Calculated properties

* Sc2TiO (Cmmm): HISS volume 15.9 Å³ per atom
* ScHfAu4 (P4/mmm): PET-MAD-S 1.6 (machine-learned potential) volume 18.4 Å³ per atom
* Zr3NbN4 (Pmm2): mBEEF (remark: doubtful: it includes the strain energy of another functional's geometry) formation energy -1.64 eV per atom
* AgAuS (P21/m), +1% equibiaxial strain in (100): SevenNet-l3i5+D3(BJ) (machine-learned potential) lowest optical phonon at the zone centre (negative if imaginary) 22.18 cm⁻¹
* InBiO2 (P63/mmc), -2.4% equibiaxial strain in (11-20): PET-OMat-S (machine-learned potential) (remark: without LO-TO splitting) highest zone-center phonon frequency 549 cm⁻¹
* Pb4Cd2Se5Te (P-3m1): BEEF-vdW formation energy -0.53 eV per atom
* Nb2CrMn (Fm-3m), +1% [001] uniaxial strain: DFT (PBEsol) density of states within about 0.2 eV of the Fermi level 0.797 states/eV per atom, mean Fermi velocity 3.987 10⁵ m/s, energy relative to the unstrained cell 1.553 meV/atom, uniaxial stress, positive in tension 3.469 GPa
* CaSnS3 (R-3c): r2SCANh+SOC calculated band gap 1.22 eV [lab value: CaSnS3 (orthorhombic, Pnma): band gap = 1.72 eV (film)]
* MgSc3Ru2 (P4/mmm): HSE06 hybrid DFT (remark: without LO-TO splitting) highest zone-center phonon frequency 328 cm⁻¹
* B2PBi (R3m): DFT-LDA formation energy 0.40 eV per atom
* LaPd4Ag2 (I4/mmm): DFT (PBEsol) bulk modulus 134 GPa
* RhAl5 (P4/mmm): DFT-LDA calculated band gap 0.00 eV